First-principles data

With GGA-PBEsol, we obtain for the (11-20) surface of La2 Li1 O6 Ta1 in R-3 (11.3 Å film) (remark: doubtful: the cells may differ in a second way, such as a distortion that only some of them made, so their differences needn't come from the stated change) an ionization potential of 6.45 eV. Calculations on an ultrathin sheet of Br6 Cd2 Sn1 in C2/m (1 layer) with r²SCAN+D3(BJ) yield an ionization potential of 6.56 eV. Calculations on the (010) surface of baddeleyite-type titania (7.3 Å film) with GGA-PBEsol yield an ionization potential of 5.72 eV. In experiments on TiO2 (phase not stated), the ionisation energy is 7.3 eV. Calculations on the (11-20) surface of Al1 O6 Sc1 Y2 in R-3 (5.5 Å film) with N12 yield an ionization potential of 5.85 eV. With r²SCAN+rVV10+SOC, we obtain for the (11-20) surface of Cs1 S2 Sc1 in R3m (9.6 Å film) an ionization potential of 4.11 eV. Calculations on the (11-20) surface of Be2 Mg1 P2 in P-3m1 (7.3 Å film) with HSE yield an ionization potential of 5.38 eV. Calculations on the point defect Se_{Te} in a sheet of H1 I1 Te1 Zr1 (1 in 9) with HSE (remark: doubtful) yield an ionization potential of 4.74 eV. With SCAN+rVV10, we obtain for the (110) surface of Cd1 Se5 Sn4 in I4/mmm (11.8 Å film) an ionization potential of 4.27 eV. With r²SCAN+rVV10, we obtain for the (100) surface of Al1 B1 Cu2 S4 in I-4 (12.7 Å film) (remark: doubtful: the cells may differ in a second way, such as a distortion that only some of them made, so their differences needn't come from the stated change) an ionization potential of 5.98 eV. Calculations on the (010) surface of Be1 S3 Zn2 in Imm2 (21.9 Å film) with HSE yield an ionization potential of 6.64 eV. With r²SCAN+rVV10, we obtain for an ultrathin sheet of Hf5 S8 Se2 in C2/m (2 layers) an ionization potential of 6.41 eV. Calculations on an ultrathin sheet of Mo1 S2 Te2 W1 in Pm (1 layer) with r²SCAN+rVV10 yield an ionization potential of 5.19 eV.